crystal	space group	case	method	result
B2Fe2NiPt	Fmm2, #42	-	DFT (PBE)	unit cell dimension a 4.385 angstrom; b lattice parameter 7.248 angstrom; lattice parameter c 7.511 angstrom; ρ 10.77 g cm⁻³; mean nearest-neighbor separation 2.198 angstrom; average bond length from Ni to its 4 closest atoms 2.188 angstrom
As3Ga4N	P-43m, #215	-	DFT (PBEsol)	unit cell dimension a 5.371 angstrom
Al2InN4Sc	I-4, #82	tin-on-scandium substitution (SnSc), 1 in 4	DFT (PBEsol)	unit cell dimension a 4.693 angstrom; lattice parameter c 9.146 angstrom; average bond length at the dopant site (4 nearest neighbors) 2.134 angstrom; relative variation of the volume per atom 1.184 %
Sb3Ti4	I-43d, #220	tin-on-antimony substitution (SnSb), 1 in 12	DFT (PBEsol)	unit cell dimension a 8.106 angstrom; average bond length at the dopant site (8 nearest neighbors) 2.821 angstrom; relative variation of the volume per atom 0.001 %